{"formula": "ClF3GeSn", "sg": "P2_13", "xc": "DD-r2SCANH with spin-orbit coupling", "theoretical band gap [eV]": 5.82}
{"formula": "N4OSiThY2", "sg": "Fmm2", "xc": "HSE", "theoretical band gap [eV]": 2.66}
{"formula": "Ga2O3", "sg": "C2/m", "xc": "HSE", "theoretical band gap [eV]": 2.70, "experimental value": "Ga2O3 (phase not stated): band gap 4.8 eV (native surface oxide on Ga)"}
{"formula": "Cd3TeSe2", "sg": "P3m1", "xc": "evGW0", "theoretical band gap [eV]": 1.28}
{"formula": "BHP", "sg": "Cm", "xc": "HSEsol", "theoretical band gap [eV]": 2.78}
{"formula": "K3SnPo3", "sg": "P21/c", "xc": "DD-r2SCANH with spin-orbit coupling", "theoretical band gap [eV]": 1.47}
{"formula": "Bi2O3", "sg": "R3", "xc": "HSE", "theoretical band gap [eV]": 3.16, "experimental value": "Bi2O3 (phase not stated): band gap 2.8 eV (n-type)"}
{"formula": "O7Pb3Ti2", "sg": "Cmc2_1", "xc": "r2SCAN+rVV10", "theoretical band gap [eV]": 2.64}